When aqueous [Cu(H2O2)(O2)(H2O)4]⁺ (octahedral, triplet, ligand bound by 1 O and 1 OH, protonated at O and coordinated O; ligand, in any protonation state: peroxide) is calculated with ωB97M-V/SMD//B3LYP-D4 with no outer waters (remark: a ligand is largely a radical, so the oxidation state is only formal), the Wiberg index of the copper–oxygen bond to the ligand is 0.37, the Wiberg bond order from Cu to the ligand's OH is 0.05, the smallest Cu–O(water) Wiberg bond index (WBI) is 0.08 and the maximum Cu–OH₂ Wiberg bond index is 0.15.